DFT results

MgPd(110) (Pm-3m)/AgInTe2(110) (I-42d) interface
functional: r2SCAN+rVV10
remark: this method failed a lab check: work of separation
work of separation W_sep: 1.22 J m⁻²

R-3m Sr3V2O8(01-12) on F-43m SiC(110)
functional: r2SCAN+rVV10
work of separation W_sep: 1.57 J m⁻²
shortest interatomic distance across the interface: 1.68 Å
interface dipole (ID): -2.89 eV